Calculated properties

formula & space group & case & theory & result \\
\hline
Al$_3$Zr$_7$N$_{11}$ & P31m & - & DFT-r2SCAN & ρ 5.70 g/cm³; energy relative to competing phases 63 meV atom⁻¹; energy of cohesion 6.67 eV atom⁻¹; DOS at the Fermi level 0.13 per eV per atom \\
In$_8$PbSb & P4/m & - & DFT-r2SCAN & E$_f$ 0.03 eV atom⁻¹ \\
Li$_3$Y$_{13}$O$_{10}$N$_6$ & P4/mmm & - & DFT-r2SCAN & shear modulus μ 108 GPa; elastic modulus (E) 264 GPa \\
2H-YCuO$_2$ & - & temperature: 300 & r²SCAN+U & phonon thermal conductivity in the c direction at 300 K from the BTE with r2SCAN+U force constants 29.65 W/m·K \\